Simulation summary

Measurements on Np (α, Pnma) find a bulk modulus of 118 GPa (298 K, high-pressure X-ray diffraction). According to DFT-PBEsol, Np [P4/nmm, No. 129] has a B0 of 209 GPa.
According to PET-OMat-S+D3(BJ) (machine-learned potential), C10H10Cl2CdN6O2 [P-1, No. 2] (pressurized to 2 GPa) has a volume per atom of 9.8 Å³/atom.